Simulation summary

C16H13NO3S in P-1 | r2SCAN+rVV10 | C–H nearest-neighbor distance 1.08 Å | C–N nearest-neighbor distance 1.32 Å | C–C nearest-neighbor distance 1.37 Å | C–O nearest-neighbor distance 1.39 Å | O–S nearest-neighbor distance 1.43 Å
Hf₂CuAg in P4mm | DFT-r2SCAN | Cu–Ag nearest-neighbor distance 2.74 Å | Hf–Cu nearest-neighbor distance 2.78 Å | Hf–Ag nearest-neighbor distance 2.87 Å
La2Zn4InAl3 in P-4m2 | DFT-r2SCAN | Zn–Al nearest-neighbor distance 2.49 Å | Zn–In nearest-neighbor distance 2.69 Å | La–Al nearest-neighbor distance 3.32 Å
Li₂TlScI₆ in R3 | r2SCAN+rVV10 | Sc–I nearest-neighbor distance 2.90 Å | Li–I nearest-neighbor distance 2.93 Å | Tl–I nearest-neighbor distance 3.32 Å
TaNbVW in Pmmm | DFT-r2SCAN | Nb–V nearest-neighbor distance 2.78 Å | Ta–W nearest-neighbor distance 2.78 Å
La₂CSe in R3̄m | DFT-r2SCAN | La–C nearest-neighbor distance 2.75 Å | La–Se nearest-neighbor distance 3.11 Å
PdGaAl in F4̄3m | DFT-r2SCAN | Pd–Al nearest-neighbor distance 2.56 Å | Pd–Ga nearest-neighbor distance 2.56 Å
CuAu₂ in I4/mmm | DFT-r2SCAN | Cu–Au nearest-neighbor distance 2.68 Å
YPt₂B in P6₂22 | DFT-r2SCAN | Pt–B nearest-neighbor distance 2.08 Å | Y–B nearest-neighbor distance 2.97 Å
HfZrTa₄ in F4̄3m | DFT-r2SCAN | Ta–Ta nearest-neighbor distance 2.77 Å | Hf–Ta nearest-neighbor distance 3.25 Å | Zr–Ta nearest-neighbor distance 3.25 Å
Li₂LaNpO₂Se₂ in P4mm | DFT-r2SCAN | Np–O nearest-neighbor distance 2.34 Å | La–O nearest-neighbor distance 2.38 Å | Li–Se nearest-neighbor distance 2.53 Å
Hf₂AuB₂ in Cmmm | DFT-r2SCAN | B–B nearest-neighbor distance 1.74 Å | Hf–B nearest-neighbor distance 2.44 Å | Au–B nearest-neighbor distance 2.83 Å
Er₃Pd₇P₄ in C2/m | DFT-r2SCAN | Pd–P nearest-neighbor distance 2.42 Å | Er–P nearest-neighbor distance 2.91 Å
α-P₄S₅ | r2SCAN+rVV10 | P–S nearest-neighbor distance 1.94 Å
MgHgZn₂Se₄ in I4̄2m | r2SCAN+rVV10 | Zn–Se nearest-neighbor distance 2.46 Å | Mg–Se nearest-neighbor distance 2.55 Å | Hg–Se nearest-neighbor distance 2.65 Å
RbCeNbO₅ in C2/c | DFT-r2SCAN | Nb–O nearest-neighbor distance 1.85 Å | Ce–O nearest-neighbor distance 2.11 Å | Rb–O nearest-neighbor distance 2.81 Å
BaCu2 in I41/amd | DFT-r2SCAN | Cu–Cu nearest-neighbor distance 2.49 Å | Ba–Cu nearest-neighbor distance 3.33 Å
NbCoRuAl in F4̄3m | DFT-r2SCAN | Co–Al nearest-neighbor distance 2.63 Å | Nb–Co nearest-neighbor distance 2.63 Å | Nb–Ru nearest-neighbor distance 2.63 Å
Pd₈Al₂Sn in Immm | DFT-r2SCAN | Pd–Al nearest-neighbor distance 2.56 Å | Pd–Pd nearest-neighbor distance 2.68 Å | Pd–Sn nearest-neighbor distance 2.74 Å
MgSc2NbN4 in P2/m | DFT-r2SCAN | Nb–N nearest-neighbor distance 2.13 Å | Mg–N nearest-neighbor distance 2.20 Å | Sc–N nearest-neighbor distance 2.20 Å
Cu₂NiMn₃(PO₄)₆ in P1 | r2SCAN+U | P–O nearest-neighbor distance 1.48 Å | Mn–O nearest-neighbor distance 1.82 Å | Ni–O nearest-neighbor distance 1.96 Å | Cu–O nearest-neighbor distance 1.98 Å
Sc₂Ni₃Cu in P6₃/mmc | DFT-r2SCAN | Ni–Cu nearest-neighbor distance 2.43 Å | Sc–Ni nearest-neighbor distance 2.81 Å
Fe₃Ir in Fm3̄m | DFT-r2SCAN | Fe–Fe nearest-neighbor distance 2.55 Å | Fe–Ir nearest-neighbor distance 2.55 Å
Mg₄ZnIn₃ in P4/mmm | DFT-r2SCAN | Mg–Zn nearest-neighbor distance 2.85 Å | Mg–In nearest-neighbor distance 3.16 Å